Task: estimate the HSE06 result for SrPd2O4 [I41/a].
Answer: calculated gap of one spin 3.31 eV

Q: What does r2SCAN give for LiPaVO<sub>5</sub> [C2/c]?
A: The electron mass (along b) is 1.8 m_e, the electron mass (at 14° from the normal to the bc plane) is 2.6 m_e and the electron mass (at 14° from c) is 11 m_e.

Task: estimate the r2SCAN result for MgHf [P-3m1].
Answer: permittivity at 633 nm (ε1) -6.8 and permittivity at 633 nm (ε2) 26

Task: estimate the r2SCAN result for Co<sub>2</sub>Ni<sub>8</sub>Pd [C2/m].
Answer: site moments (Co) 2.03 μB and site moments (Pd) 0.23 μB